First-principles data

Task: estimate the r2SCAN+rVV10 result for Fm-3m VH2(111) on P63/m Ba4Ta2O9(0001).
Answer: shortest interfacial contact distance 2.97 Å and dipole-induced potential shift at the interface 1.02 eV